Simulation summary

Calculations on P on C's site next to interstitial H in 4H-SiC in P63mc (4H polytype, charge +1, spin 1/2, on the hexagonal site of C, about Cs symmetry, nucleus: Si with 3 C at 1.85 to 1.86 Å and 1 P at 2.18 Å, 3.88 Å from the atom with the most spin) with HSE06 (remark: this charge is never the stable one) yield a ∫(ρ↑ − ρ↓) dV over the atom's Voronoi cell of 0.100 electrons, a net s-electron spin within the atom's projector augmented-wave sphere of 0.009 electrons, a spin-up minus spin-down p occupation in the atom's PAW sphere of 0.050 electrons and a N$_{d}$↑ − N$_{d}$↓ in the atom's PAW sphere of 0.006 electrons.

Calculations on N-site Ge ($\mathrm{Ge_{N}}$) in β-silicon nitride (charge +2, spin 1/2, on the N site with 3 Si at a mean 1.73 Å, about C1 symmetry, nucleus: Si with 3 N at 1.69 to 1.72 Å and 1 Ge at 2.23 Å, 2.23 Å from the atom with the most spin) with r²SCAN on HSE06 geometries (remark: this charge is never the stable one) yield a ∫(ρ↑ − ρ↓) dV over the atom's Voronoi cell of 0.027 electrons.

Calculations on the Zn–C complex ($\mathrm{Zn_{Si}}$–$\mathrm{C_{Si}}$) in silicon (charge 0, spin 1, about C3v symmetry, nucleus: Si with 4 Si at 2.35 to 2.37 Å, 2.35 Å from the atom with the most spin, mean of 3 alike) with PBEsol on HSE06 geometries yield a ∫(ρ↑ − ρ↓) dV over the atom's Voronoi cell of 0.012 electrons.

With r²SCAN on HSE06 geometries, we obtain for Al-site Y ($\mathrm{Y_{Al}}$) in alpha-aluminum oxide in #167 (charge +1, spin 1/2, about C1 symmetry, nucleus: Y with 8 O at 2.06 to 3.07 Å, part of the defect, 4.19 Å from the atom with the most spin) a ∫(ρ↑ − ρ↓) dV over the atom's Voronoi cell of 0.007 electrons.

Calculations on interstitial H next to interstitial H in alpha-quartz SiO2 in P3221 (charge -1, spin 1/2, about C2 symmetry, nucleus: Si with 2 H at 1.63 Å and 4 O at 1.68 to 1.73 Å, 1.63 Å from the atom with the most spin) with HSE06 (remark: this charge is never the stable one) yield a ∫(ρ↑ − ρ↓) dV over the atom's Voronoi cell of 0.047 electrons, a net s-electron spin within the atom's projector augmented-wave sphere of -0.006 electrons, a spin-up minus spin-down p occupation in the atom's PAW sphere of 0.023 electrons and a N$_{d}$↑ − N$_{d}$↓ in the atom's PAW sphere of 0.036 electrons.

With r²SCAN on HSE06 geometries, we obtain for Ta in an interstitial position ($\mathrm{Ta_{i}}$) in monoclinic hafnia in #14 (charge 0, spin 1/2, about C1 symmetry, nucleus: Ta with 6 O at 2.07 to 2.35 Å and 3 Hf at 2.60 to 2.83 Å, part of the defect and with the most spin) a ∫(ρ↑ − ρ↓) dV over the atom's Voronoi cell of 0.367 electrons.

Calculations on the vacancy–F complex ($\mathrm{V_{O}}$–$\mathrm{F_{O}}$) in monoclinic zirconium dioxide (charge 0, spin 1/2, on the O site with 4 Zr at a mean 2.21 Å and the O site with 3 Zr at a mean 2.09 Å, about C1 symmetry, nucleus: Zr with 5 O at 2.11 to 2.23 Å and 1 F at 2.23 Å, with the most spin) with HSE06 yield a ∫(ρ↑ − ρ↓) dV over the atom's Voronoi cell of 0.412 electrons, a net s-electron spin within the atom's projector augmented-wave sphere of 0.028 electrons, a spin-up minus spin-down p occupation in the atom's PAW sphere of 0.001 electrons, a N$_{d}$↑ − N$_{d}$↓ in the atom's PAW sphere of 0.265 electrons and an atomic f spin population ρ$_{f}$ (PAW sphere) of 0.001 electrons.

Calculations on a silicon–germanium divacancy ($\mathrm{V_{Si}}$–$\mathrm{V_{Ge}}$) in zinc-blende SiGe (an ordered alloy, charge -3, spin 1/2, about C1 symmetry, nucleus: Si with 3 Ge at 2.41 to 2.51 Å, 4.28 Å from the atom with the most spin) with r²SCAN on HSE06 geometries (remark: sensitive to the k-mesh) yield a ∫(ρ↑ − ρ↓) dV over the atom's Voronoi cell of 0.056 electrons.

Calculations on an oxygen divacancy ($\mathrm{V_{O}}$–$\mathrm{V_{O}}$) in A-type lanthana (charge -3, spin 3/2, on the O site with 4 La at a mean 2.39 Å and the O site with 4 La at a mean 2.39 Å, about C2h symmetry, nucleus: O with 4 La at 2.35 to 2.45 Å, 4.59 Å from the atom with the most spin, mean of 2 alike) with r²SCAN on HSE06 geometries (remark: the ground state is unsure) yield a ∫(ρ↑ − ρ↓) dV over the atom's Voronoi cell of 0.038 electrons.